Relaxed structures from a DFT study of these cases:
- tetrakis(dimethylamido)hafnium adsorbed on a full inhibitor layer of butylsilane (bound by SiH3(nBu) → SiC4H10* + H2; 6.3 per nm²) on bare Ru(0001)
- the reaction Hf(NMe2)4 → Hf(NMe2)3* + NMe2* (Hf(NMe2)4 = tetrakis(dimethylamido)hafnium) at a full inhibitor layer of butylsilane (bound by SiH3(nBu) → SiC4H10* + H2; 6.3 per nm²) on bare Ru(0001)
- the reaction Hf(NMe2)4 → C8H23HfN4* + H* (by C-H scission; Hf(NMe2)4 = tetrakis(dimethylamido)hafnium) at a full inhibitor layer of butylsilane (bound by SiH3(nBu) → SiC4H10* + H2; 6.3 per nm²) on bare Ru(0001)
- the reaction [C4H9Si]H* + Hf(NMe2)4 → [C4H9Si]Hf(NMe2)3* + HNMe2 (Hf(NMe2)4 = tetrakis(dimethylamido)hafnium) at a full inhibitor layer of butylsilane (bound by SiH3(nBu) → SiC4H10* + H2; 6.3 per nm²) on bare Ru(0001)
- tetrakis(dimethylamido)hafnium adsorbed on a full inhibitor layer of butylsilane (bound by SiH3(nBu) → SiC4H10* + H2; 6.3 per nm²), less one molecule per cell, on bare Ru(0001)
- the reaction Hf(NMe2)4 → C8H23HfN4* + H* (by C-H scission; Hf(NMe2)4 = tetrakis(dimethylamido)hafnium) at a full inhibitor layer of butylsilane (bound by SiH3(nBu) → SiC4H10* + H2; 6.3 per nm²), less one molecule per cell, on bare Ru(0001)
- the reaction Hf(NMe2)4 → Hf(NMe2)3* + NMe2* (Hf(NMe2)4 = tetrakis(dimethylamido)hafnium) at a full inhibitor layer of butylsilane (bound by SiH3(nBu) → SiC4H10* + H2; 6.3 per nm²), less one molecule per cell, on bare Ru(0001)
- the reaction [C4H9Si]H* + Hf(NMe2)4 → [C4H9Si]Hf(NMe2)3* + HNMe2 (Hf(NMe2)4 = tetrakis(dimethylamido)hafnium) at a full inhibitor layer of butylsilane (bound by SiH3(nBu) → SiC4H10* + H2; 6.3 per nm²), less one molecule per cell, on bare Ru(0001)

They can include metastable forms and reference structures, such as a clean host or a free molecule. Learned potentials proposed many of the starting structures, and made any amorphous part.

A slab (C44H114HfN4Ru100Si9), relaxed in r2SCAN+rVV10 with the first 50 atoms held:
272
Lattice="13.485 0 0 -6.7425 11.6784 0 0 0 35" pbc="T T F"
Ru 0 1.557 6
Ru 2.697 1.557 6
Ru 5.394 1.557 6
Ru 8.091 1.557 6
Ru 10.788 1.557 6
Ru -1.349 3.893 6
Ru 1.348 3.893 6
Ru 4.045 3.893 6
Ru 6.742 3.893 6
Ru 9.439 3.893 6
Ru -2.697 6.229 6
Ru 0 6.229 6
Ru 2.697 6.229 6
Ru 5.394 6.229 6
Ru 8.091 6.229 6
Ru -4.046 8.564 6
Ru -1.349 8.564 6
Ru 1.348 8.564 6
Ru 4.045 8.564 6
Ru 6.742 8.564 6
Ru -5.394 10.9 6
Ru -2.697 10.9 6
Ru 0 10.9 6
Ru 2.697 10.9 6
Ru 5.394 10.9 6
Ru 1.348 0.779 8.126
Ru 4.045 0.779 8.126
Ru 6.742 0.779 8.126
Ru 9.439 0.779 8.126
Ru 12.136 0.779 8.126
Ru 0 3.114 8.126
Ru 2.697 3.114 8.126
Ru 5.394 3.114 8.126
Ru 8.091 3.114 8.126
Ru 10.788 3.114 8.126
Ru -1.349 5.45 8.126
Ru 1.348 5.45 8.126
Ru 4.045 5.45 8.126
Ru 6.742 5.45 8.126
Ru 9.439 5.45 8.126
Ru -2.697 7.786 8.126
Ru 0 7.786 8.126
Ru 2.697 7.786 8.126
Ru 5.394 7.786 8.126
Ru 8.091 7.786 8.126
Ru -4.046 10.121 8.126
Ru -1.349 10.121 8.126
Ru 1.348 10.121 8.126
Ru 4.045 10.121 8.126
Ru 6.742 10.121 8.126
Ru -0.006 1.539 10.246
Ru 10.797 1.547 10.236
Ru 2.703 1.558 10.25
Ru 5.404 1.569 10.242
Ru 8.1 1.551 10.199
Ru -1.363 3.904 10.233
Ru 1.355 3.891 10.231
Ru 4.062 3.89 10.19
Ru 6.724 3.888 10.237
Ru 9.449 3.909 10.224
Ru -2.684 6.229 10.199
Ru -0.014 6.218 10.243
Ru 2.701 6.233 10.225
Ru 5.386 6.24 10.239
Ru 8.096 6.222 10.241
Ru -4.039 8.58 10.24
Ru -1.361 8.57 10.229
Ru 1.347 8.562 10.24
Ru 4.07 8.559 10.185
Ru 6.73 8.554 10.244
Ru -5.385 10.903 10.247
Ru -2.693 10.898 10.221
Ru -0.006 10.887 10.202
Ru 2.692 10.905 10.242
Ru 5.386 10.91 10.233
Ru 6.801 0.71 12.278
Ru 9.393 0.748 12.328
Ru 2.695 3.11 12.3
Ru 8.11 3.057 12.307
Ru 1.359 5.447 12.345
Ru 4.022 5.415 12.341
Ru -2.716 7.757 12.345
Ru 2.722 7.789 12.313
Ru 8.112 7.764 12.339
Ru 3.979 10.046 12.324
Ru -4.025 10.105 12.344
Ru 1.337 10.129 12.311
Ru -1.335 10.154 12.327
Ru 4.031 0.734 12.374
Ru 1.368 0.763 12.386
Ru 12.119 0.775 12.389
Ru 0.025 3.083 12.373
Ru 5.388 3.099 12.4
Ru 10.764 3.082 12.356
Ru 6.76 5.419 12.398
Ru 9.437 5.43 12.364
Ru -1.362 5.453 12.384
Ru 0.019 7.777 12.396
Ru 5.361 7.793 12.366
Ru 6.764 10.086 12.381
H 10.801 1.619 13.412
H 3.979 3.902 13.403
H -2.758 6.278 13.428
H 2.688 10.795 13.397
H 8.218 2.781 13.949
H 8.185 7.659 14.037
H 4.026 0.641 14.107
Si 5.56 1.446 14.083
Si 1.415 2.464 14.142
Si -1.349 3.868 14.094
Si 8.122 4.583 14.114
H 1.421 5.4 14.05
Si 5.336 6.218 14.103
Si 1.43 7.128 14.13
Si -1.406 8.636 14.083
Si -5.342 9.397 14.137
Si 5.349 10.79 14.062
H 1.404 0.784 14.164
H 3.75 10.038 15.624
H 3.121 2.96 15.73
H 7.179 1.664 15.808
C 2.031 3.038 15.835
H 1.826 4.117 15.775
C 4.666 10.612 15.811
H 10.541 0.913 15.873
C 6.158 1.266 15.862
C -1.652 3.633 15.94
H 4.009 5.351 15.906
C 4.986 5.849 15.935
H -2.752 7.842 15.898
C -1.815 8.414 15.923
H 6.281 0.189 16.011
H 10.748 3.522 16.03
C 8.15 4.334 15.982
C 1.481 7.096 16.013
C 7.997 9.287 16.013
H 7.093 8.679 16.142
H -1.24 2.648 16.178
H 8.856 3.519 16.184
H 7.169 3.92 16.241
H 5.691 5.081 16.264
H 0.592 6.524 16.297
H 2.332 6.474 16.306
H 0.855 9.16 16.311
H -2.653 10.375 16.285
H -1.073 7.748 16.37
H -4.665 8.666 16.381
H 5.308 9.973 16.422
H -6.281 11.279 16.365
C 11.062 0.222 16.547
H 7.874 6.405 16.539
H 4.352 7.817 16.558
H -1.56 5.653 16.694
H 9.513 5.826 16.729
H 5.155 2.932 16.822
C 1.499 8.412 16.792
H 2.505 8.841 16.78
C -1.984 9.663 16.784
C -5.612 10.558 16.849
H 11.983 0.73 16.855
C -1.163 4.664 16.947
H -0.073 4.746 16.896
C 8.462 5.538 16.861
C 4.96 6.992 16.942
H -1.021 10.174 16.878
H -4.639 11.056 16.907
C 5.42 1.89 17.042
H 5.97 7.398 17.07
H 4.47 1.367 17.209
C 1.626 2.521 17.211
H 0.54 2.419 17.301
H 2.038 1.52 17.366
H 2.486 11.234 17.414
C 3.446 11.628 17.765
H 9.557 2.002 18.055
H 7.195 2.404 18.123
H 1.71 4.461 18.121
H -3.476 8.837 18.09
H 3.223 3.591 18.164
H 3.42 6.177 18.202
H 0.051 7.734 18.213
C 1.045 8.192 18.234
C -2.509 9.342 18.182
H 6.412 9.691 18.16
C 6.269 1.85 18.31
C 2.142 3.467 18.295
C 8.184 5.256 18.335
C 4.437 6.57 18.311
C 7.354 10.242 18.253
H 10.829 4.208 18.419
C -1.566 4.302 18.372
H 3.906 10.83 18.361
H 6.579 0.816 18.499
H 7.118 5.026 18.455
C 9.956 1.169 18.642
H -1.172 3.307 18.607
H 8.717 4.347 18.634
H 0.424 10.235 18.605
H -3.276 11.326 18.618
H 13.182 0.485 18.687
H 5.038 5.734 18.687
H 1.698 7.447 18.703
H -1.84 8.616 18.657
H -5.432 9.554 18.743
H 3.901 8.575 18.926
H 7.987 7.303 19.012
H 10.888 1.508 19.101
H 9.629 6.665 19.117
C 1.008 9.449 19.089
C -2.646 10.562 19.081
C -6.345 11.458 19.141
H -1.495 6.297 19.218
C 8.574 6.41 19.244
H 1.332 0.31 19.315
C 4.449 7.713 19.314
H 2.009 9.846 19.26
H -1.674 11.017 19.279
H 9.245 0.956 19.444
H 5.268 3.457 19.369
C -1.086 5.302 19.411
H 0.003 5.389 19.4
C 5.572 2.419 19.536
H 5.469 8.04 19.532
C 1.848 3.029 19.722
H 4.67 1.851 19.778
H 0.778 2.866 19.879
H 2.362 2.097 19.966
H -3.094 10.303 20.043
H 0.558 9.254 20.066
H 6.736 11.171 20.114
H 8.415 6.168 20.296
H 3.991 7.426 20.264
H 6.224 2.403 20.412
H 2.178 3.782 20.441
H -1.386 5.011 20.42
H 4.512 10.447 20.74
H 5.967 5.503 20.885
H 0.698 7.099 20.972
H 2.145 6.096 21.143
H 2.92 10.083 21.428
C 1.329 6.568 21.699
H 6.478 6.994 21.686
C 3.946 10.356 21.681
H 4.126 4.166 21.935
C 6.095 5.987 21.865
H 0.71 5.766 22.133
H 6.56 9.742 22.092
H 3.932 11.356 22.144
H 6.868 5.42 22.406
N 4.856 6.041 22.602
N 4.524 9.368 22.561
N 1.845 7.466 22.707
H 0.173 8.762 22.72
C 4.312 4.724 22.865
C 5.877 9.703 22.956
Hf 3.789 7.623 23.294
H 3.353 4.796 23.396
C 0.779 8.151 23.407
H 4.985 4.114 23.486
H 5.929 10.68 23.46
H 6.276 8.956 23.654
H 0.096 7.449 23.908
H 1.182 8.82 24.174
N 3.913 7.726 25.332
H 3.347 9.749 25.354
H 4.555 5.756 25.673
C 3.591 8.941 26.049
C 4.3 6.661 26.23
H 2.731 8.807 26.724
H 4.436 9.284 26.666
H 5.18 6.936 26.832
H 3.495 6.406 26.936
